DFT results

PBE+U predicts that Co3AlB6O15 [R3] has a magnetic moment of 0.00 μB per atom. RPBE gives Co2Ni2Cu [R-3m] a magnetic moment of 0.90 μB per atom. LAK gives Mn2ZrTiO6 [R3] (-1.5% isotropic strain within the (0001) plane) a magnetic moment of 0.00 μB per atom. PBEsol predicts that Gd2TiAlO6 [Fm-3m] has a magnetic moment of 1.30 μB per atom. PBEsol predicts that TiV2NbO8 [Pmmm] has a magnetic moment of 0.23 μB per atom. revTPSS gives FeSe2 [P-3m1] (remark: not the ground state) a magnetic moment of 0.49 μB per atom. PBE predicts that MnNiO2 [C2/m] has a magnetic moment of 0.00 μB per atom. In the lab, CoFe (Pm-3m) shows a saturation moment per atom of 2.4 μB (nearly complete atomic order). WC+SOC gives B2 CoFe a magnetic moment of 2.25 μB per atom. r2SCAN gives PrLuAgZn [P4mm] (remark: doubtful) a magnetic moment of 0.67 μB per atom. LDA predicts that Mn3GaN [Pm-3m] (spins ferromagnetic) has a magnetic moment of 0.54 μB per atom. PBEsol gives Co5Cu3 [Fmm2] (-1.5% biaxial strain in the (010) plane) a magnetic moment of 0.97 μB per atom. PBE predicts that Ru8FePt7Bi8 [Fm-3m] has a magnetic moment of 0.00 μB per atom.